With DD-PBE0 on HSE06 geometries, we obtain for the N_O-V_O associate in monoclinic zirconia (P2₁/c) (charge 0, spin 1/2, on the O site with 4 Zr at a mean 2.21 Å and the O site with 3 Zr at a mean 2.09 Å, about C1 symmetry, nucleus: Zr with 6 O at 2.08 to 2.28 Å and 1 N at 2.21 Å, 6.23 Å from the atom with the most spin) (remark: not checked against measurements) a quadrupole coupling eQVzz/h of ⁹¹Zr of -28.9 MHz.